Simulation summary

CuAu-ordered Ga0.5Al0.5As (P-4m2), Sc on the Al site (Sc_Al), alloy with an ordered atomic arrangement; HSE; r_min(Sc–As), charge state q = 0 2.59 Å; Sc displacement from the ideal lattice site, charge state 0 0.02 Å